Calculated properties

PET-OMAD-S (machine-learned potential) run on Sr2Ag3AuAl6 (P-6m2) finished: shear modulus (Hill average) = 43.28 GPa, Young's modulus (Hill average) = 108.8 GPa, highest zone-centre vibration of the computed cell = 358.4 cm⁻¹, energy of mixing from SrAg2Al3 and SrAu2Al3 in the P6/mmm structure = -1.671 meV/atom, Poisson's ratio (Hill average) = 0.257, longitudinal speed of sound in a polycrystal = 4.678 km/s